La<sub>4</sub>Cd<sub>2</sub>As<sub>5</sub> (P-3m1) | r²SCAN | formation energy: -1.4 eV per atom
Sr<sub>2</sub>MgP<sub>2</sub> (Cmc2<sub>1</sub>) | LAK | formation energy: -1.2 eV per atom
RhPtCd2H2 (P4/mmm) | r²SCAN | formation energy: -0.2 eV per atom
SbAsF<sub>6</sub> (R3m) | r²SCAN+D4 | formation energy: -2.4 eV per atom